formula, space group, case, method, remark, eQV_zz/h for the technetium-99 nucleus [MHz]
tetragonal SrTiO3, I4/mcm, "Tc on Ti's site, charge -1, spin 1, about C2h symmetry, nucleus: Tc with 6 O at 1.98 to 2.02 Å, part of the defect and with the most spin", DD-PBE0 on HSE06 geometries, not checked against measurements; some of the distortion may be the host's own, -18.2
rutile TiO₂, P4₂/mnm, "Tc at the Ti position, charge -2, spin 3/2, about Cs symmetry, nucleus: Tc with 6 O at 1.97 to 2.06 Å, part of the defect and with the most spin", r²SCAN on HSE06 geometries, not checked against measurements; this charge is never the stable one, -10.3
rutile GeO2, P42/mnm, "Tc on Ge's site, charge +1, spin 1, about C2h symmetry, nucleus: Tc with 6 O at 1.91 to 1.94 Å, part of the defect and with the most spin", PBEsol on HSE06 geometries, not checked against measurements; the ground state is unsure, 51.9
C, Fd-3m, "Tc on C's site, charge +1, spin 1, about Td symmetry, nucleus: Tc with 12 C at 1.84 to 2.58 Å, part of the defect and with the most spin", DD-PBE0 on HSE06 geometries, not checked against measurements, 0.00